DFT results

α-quartz silica (P3_221, No. 154), Ge_Si-N_O associate, charge 0, spin 1/2, about C1 symmetry, nucleus: Ge with 3 O at 1.73 Å and 1 N at 1.80 Å, part of the defect, 1.8 Å from the atom with the most spin | PBEsol on HSE06 geometries | e²qQ/h of ⁷³Ge 21.0 MHz | atomic spin population (Voronoi partitioning) 0.003 electrons
alpha-quartz germanium dioxide, point defect H_i, charge 0, spin 1/2, about C1 symmetry, nucleus: Ge with 3 O at 1.78 to 1.82 Å, with the most spin | PBEsol on HSE06 geometries (remark: this charge is never the stable one; the sign means little, as η is near 1) | e²qQ/h of ⁷³Ge 19.8 MHz